Simulation summary

LaLu2TaO7 (Cmcm) / LDA / directional harmonic mean hole mass ⟨1/m_h*⟩⁻¹: 1.432 m₀